Computed values

Calculations on the fluorine interstitial in monoclinic zirconia (P2_1/c, #14) (charge -1, C1 symmetry, atom: the defect's F, with 3 Zr and 6 O as neighbours) with r²SCAN yield an on-site IFC along the stiffest principal axis (rest of the lattice fixed) of 13.9 eV/Å², a self-force constant along the middle principal axis with the rest of the lattice frozen of 10.4 eV/Å² and a lowest eigenvalue of the single-atom Hessian (all other atoms frozen) of 3.93 eV/Å².
With r²SCAN, we obtain for F segregated at the Σ5 (210)[001] symmetric tilt grain boundary in fcc Au (Γ = 1/0.76 atoms/nm²) (remark: only its sign was checked against measurements) a Rice-Wang ΔW_sep per solute, no solute migration to a better surface site after cleavage (< 0 embrittling) of -0.44 eV and a segregation-induced change in ideal work of fracture per unit area, solute staying at its as-cleaved site of -0.09 J m⁻².
With PBEsol on rescaled r2SCAN geometries, we obtain for mode I cleavage on (10-10) in indium nitride (P6_3mc, #186) (wurtzite phase, interplanar distance 2.05 Å at the cut, each surface terminated by In and N) (remark: not checked against measurements) a relaxed cleavage energy (sum over both faces, 1×1 cell) of 2.73 J m⁻², an unrelaxed work of separation (both surfaces combined) of 3.26 J m⁻² and a maximum traction under rigid separation (estimated at the r2SCAN peak-traction opening) of 24.4 GPa.
Calculations on niobium incorporated on the gallium sublattice in gallium nitride (defect charge +1, spin moment 1 μB, 1×10²⁰ defects per cm³, phonon-electron scattering not included) with HSE06 (partly with r2SCAN force constants) + T-matrix and Boltzmann transport (remark: the same calculation in r2SCAN missed its lab check on dopants that give free carriers; the defect's scattering is probably a little low; leaves out scattering by the defect's spin or reorientation; from a small supercell, whose images affect the defect strongly) yield an average phonon-defect scattering rate at 1 THz of 0.37 ns⁻¹, an average phonon-defect scattering rate at 1.5 THz of 3.1 ns⁻¹, an average phonon-defect scattering rate at 2 THz of 43 ns⁻¹, an average phonon-defect scattering rate at 3 THz of 100 ns⁻¹, an average phonon-defect scattering rate at 4 THz of 47 ns⁻¹ and an average phonon-defect scattering rate at 6 THz of 35 ns⁻¹.
With r2SCAN molecular dynamics, we obtain for the recoil ejection of F from the surface of non-crystalline Al2O3 with F, in reconstructed form (F bonded to 2 Al atoms of the slab and 1.58 Å lower than the highest atom, initial velocity along the outward normal, 1.11 nm² supercell, T = 0 K) (remark: not checked against measurements; a learned potential made the glass; from the kinematics of one elastic head-on hit from behind, so not a sputtering threshold) a minimum He ion energy needed to transfer the threshold recoil energy of 15.9 eV, a minimum Ne ion energy needed to transfer the threshold recoil energy of 9.13 eV, a minimum Ar ion energy needed to transfer the threshold recoil energy of 10.4 eV, a minimum Kr ion energy needed to transfer the threshold recoil energy of 15.1 eV, a minimum Xe ion energy needed to transfer the threshold recoil energy of 20.6 eV and an electron energy Ee required to produce the threshold recoil in a head-on elastic collision of 73.6 keV.
Calculations on the reaction Sr(OCH3)* + F* + CH3OH(g) → Sr(OCH3)2* + HF(g) at a top Sr atom (originally bonded to 7 F) on SrF2 (111) (1.29 nm² slab cell) with RPBE//r2SCAN+rVV10 (remark: not checked against measurements) yield a reaction energy of the ligand's uptake of 1.08 eV.
With RPBE-D3//r2SCAN+rVV10, we obtain for ZrCl4 on GaAs(110) with full OH coverage of the top Ga atoms and full H coverage of the top As atoms (one per atom) (adsorbed as the whole molecule, 0.74 per square nanometre) (remark: not checked against measurements; the surface is metastable, as it has a lower form; at best metastable, as a reacted form is lower in r2SCAN+rVV10) an Ead (negative values indicate attraction to the surface) of -1.34 eV.
Calculations on a magnesium–fluorine defect pair (Mg_{Si}–F_{i}) in 4H-silicon carbide (P6_3mc, #186) (4H polytype, charge +1, spin 1, on the quasi-cubic site of Si, about Cs symmetry, nucleus: Si with 4 C at 1.85 to 1.89 Å, 1.85 Å from the atom with the most spin, mean of 2 alike, the lower in isotropic coupling's size of 2 such) with r2SCAN on HSE06 geometries (remark: the isotropic part lacks core polarization) yield an A_iso(²⁹Si) of 12.9 MHz and a ²⁹Si anisotropic hyperfine parameter b (with A∥ = a + 2b) of -0.19 MHz.
Calculations on initially pristine NbN (100), with 5.2 N per nm² replaced by O (0.78 nm² slab cell) with RPBE//r2SCAN+rVV10 (remark: the slab may be too thin) yield a work function of 4.35 eV and a ΔWF vs. unmodified surface of 1.35 eV.
Calculations on iron incorporated on the lanthanum sublattice in hexagonal lanthanum oxide (net spin moment: 5 μB for charge 0, 4 μB for charge -1) with r²SCAN (remark: this method missed its lab check) yield a transition level ε(0/1-) measured from the VBM of 2.68 eV and a transition level ε(0/1-) measured down from the CBM of 1.55 eV.
Calculations on a zinc–zirconium defect pair (Zn_{Al}–Zr_{Al}) in aluminum nitride (charge +1, spin 1/2, about Cs symmetry, nucleus: N with 4 Al at 1.89 to 1.90 Å, 2.92 Å from the atom with the most spin) with r2SCAN on HSE06 geometries yield a CQ(¹⁴N) of 0.32 MHz and a Voronoi atomic spin population ρ of 0.050 electrons.
With LDA + Kubo-Greenwood on PBEsol geometries, we obtain for randomly distributed substitutional Ta on Rh sites in rhodium (Fm-3m, #225) (N_defects/N_sites = 12.0/100, static ions, directional average) a residual electrical resistivity of 34.1 μΩ·cm and a residual electrical resistivity normalized by defect concentration of 2.8 μΩ cm per % of sites.
Calculations on a Pca2_1 Hf0.5Zr0.5O2(001) ferroelectric capacitor with RuAl(110) top and bottom electrodes in short circuit (8 cation layers, ordered alloy, CsCl-structure RuAl lattice-matched to the film, abrupt monodomain, P measured from cubic fluorite, top interface with an extra 1/2 H per outermost cation, polarization directed toward the top interface) with LDA on r2SCAN+rVV10 geometries (remark: the same calculation in HSE06 missed its lab check) yield an n-type Schottky barrier with polarisation pointing away from the interface of 1.33 eV, a Φn (P pointing toward the interface) of 1.61 eV, a φBp at the interface where P points from the electrode into the film of 2.66 eV and a hole injection barrier at the electrode to which the polarization points of 2.38 eV.
Calculations on an In-centred dangling bond with As₂O₂ back-bonding near the In-terminated InAs(001)/Al2O3 interface (1.0 Å into the InAs from interface 1, the upper cation-terminated (001) face of InAs against Al2O3, total charge 0, reaction: In• + HF → In-F + H) with RPBE + transition-state theory with a kT/h prefactor (remark: one path at one site in one model; the released atom ends up bonded, not free; an end point may not be fully relaxed; may include a change elsewhere in the stack; a carrier stays in the bands, so the reacting atoms have another charge; not checked against measurements) yield a log10 of the reverse-reaction rate per second with zero-point vibrational energy correction, 125 °C of 10.0 and a log10 of the reverse-reaction rate per second with zero-point vibrational energy correction, 400 °C of 11.4.
With HSE06, we obtain for V_P near the Al2O3/InP(001) interface with In termination (7.9 Å into the InP from interface 2, the lower cation-terminated (001) face of InP against Al2O3, at a site bonded to 4 In) (remark: one site in one model; a metastable level; this method missed its lab check; includes rebonding) an ET,vert(+3→+2) − EV(InP) of 0.97 eV, a reorganization energy in the final charge state, q = +3 → +2 of 0.48 eV, an ET,vert(+2→+3) − EV(InP) of -0.12 eV, a reorganization energy in the final charge state, q = +2 → +3 of 0.61 eV and a ΔQ = (Σ mi ΔR_i²)^½ between charge states +3 and +2 of 7.5 amu^½ Å.
With RPBE ΔSCF on r2SCAN+rVV10 geometries, we obtain for an O atom (in C3NiO3; bonded to C; O-C 1.16 Å; one of 2 alike) of the adsorbed product of the step Ni(CO)4 → Ni(CO)3* + CO* on bare Pt(111) slab (surface coverage 0.94 nm⁻²) (remark: its lab check passed, but had no case like this; the program warned about the relaxation's electronic state; the product may have lower forms) an O 1s BE (vs. EF, one-point calibration to experiment) of 531.39 eV.